Calculated properties

r2SCAN+rVV10 predicts that one Zn atom on free-standing monolayer GaSe with one Se vacancy in the upper face (remark: not checked against measurements; a lower state that displaces an atom of the sheet isn't counted) has an energy barrier for passing through the monolayer from its lowest-energy site of 2.20 eV.
RPBE on r2SCAN+rVV10 geometries predicts that one titanium atom on an unsupported, defect-free monolayer of 1T-PtS$_{2}$ (remark: not checked against measurements; may not be converged) has an energy barrier for passing through the monolayer from its lowest-energy site of 2.48 eV.
HSE06+rVV10 on r2SCAN+rVV10 geometries predicts that one Rh atom on suspended single-layer 1H-MoS$_{2}$ containing one Mo vacancy (remark: not checked against measurements; assumes that the spin changes freely; leaving the opening costs more) has an energy barrier for passing through the monolayer from its lowest-energy site of 4.07 eV.
HSE06+rVV10 on r2SCAN+rVV10 geometries gives Mg adatom on free-standing graphene with a divacancy (remark: not checked against measurements; leaving the opening costs more) an energy barrier for passing through the monolayer from its lowest-energy site of 0.90 eV.
RPBE on r2SCAN+rVV10 geometries gives single Nb atom on freestanding pristine monolayer 1H-MoSe$_{2}$ (remark: not checked against measurements; assumes that the spin changes freely; a lower state that displaces an atom of the sheet isn't counted) an energy barrier for passing through the monolayer from its lowest-energy site of 1.66 eV.
rev-vdW-DF2 on r2SCAN+rVV10 geometries predicts that one Al atom on free-standing graphene with a divacancy (remark: not checked against measurements; leaving the opening costs more) has an energy barrier for passing through the monolayer from its lowest-energy site of 3.07 eV.
rev-vdW-DF2 on r2SCAN+rVV10 geometries predicts that single W atom on freestanding pristine monolayer 1H-MoSe$_{2}$ (remark: not checked against measurements; the top is a crossing of two electronic states; assumes that the spin changes freely; a lower state that displaces an atom of the sheet isn't counted) has an energy barrier for passing through the monolayer from its lowest-energy site of 1.82 eV.
r2SCAN+rVV10 gives isolated Ti atom on a suspended pristine GaSe monolayer (remark: not checked against measurements; the highest hop lies on one face, not in the crossing; a lower state that displaces an atom of the sheet isn't counted) an energy barrier for passing through the monolayer from its lowest-energy site of 1.34 eV.
rev-vdW-DF2 on r2SCAN+rVV10 geometries predicts that one platinum atom on an unsupported InSe monolayer with one selenium vacancy on the upper side (remark: not checked against measurements) has an energy barrier for passing through the monolayer from its lowest-energy site of 2.90 eV.
rev-vdW-DF2 on r2SCAN+rVV10 geometries gives one Pt atom on free-standing pristine monolayer GaSe (remark: not checked against measurements) an energy barrier for passing through the monolayer from its lowest-energy site of 1.91 eV.
rev-vdW-DF2 on r2SCAN+rVV10 geometries gives one Pd atom on free-standing monolayer InSe with one Se vacancy in the upper face (remark: not checked against measurements) an energy barrier for passing through the monolayer from its lowest-energy site of 2.07 eV.
r2SCAN+rVV10 on rev-vdW-DF2 geometries predicts that one Al atom on suspended single-layer 1H-TaS$_{2}$ containing one Ta vacancy (remark: not checked against measurements; leaving the opening costs more; noisy, as this method makes the sheet falsely magnetic) has an energy barrier for passing through the monolayer from its lowest-energy site of 0.00 eV.
RPBE on r2SCAN+rVV10 geometries gives one Cr atom on free-standing monolayer 1T-PtS2 with two S vacancies, one in each face and as close as they can be (remark: not checked against measurements; may not be converged; the empty opening is metastable; the highest hop lies on one face, not in the crossing; leaving the opening costs more; a lower state that displaces an atom of the sheet isn't counted) an energy barrier for passing through the monolayer from its lowest-energy site of 0.77 eV.
HSE06+rVV10 on r2SCAN+rVV10 geometries gives lone manganese atom on a free-standing one-layer 1H-MoTe$_{2}$ membrane with one vacant Te column (two Te atoms missing) (remark: not checked against measurements; assumes that the spin changes freely; leaving the opening costs more) an energy barrier for passing through the monolayer from its lowest-energy site of 1.03 eV.
HSE06+rVV10 on r2SCAN+rVV10 geometries predicts that single Cr atom on suspended single-layer 1T-SnS$_{2}$ with one V_S in the top face (remark: not checked against measurements; a lower state that displaces an atom of the sheet isn't counted) has an energy barrier for passing through the monolayer from its lowest-energy site of 2.25 eV.
HSE06+rVV10 on r2SCAN+rVV10 geometries gives one Ti atom on free-standing pristine monolayer 1H-MoTe2 (remark: not checked against measurements; assumes that the spin changes freely) an energy barrier for passing through the monolayer from its lowest-energy site of 3.61 eV.